First-principles data

[r2SCAN+rVV10] Sr3Al2As4 (Pnnm): formation energy from the elements = -1.1 eV per atom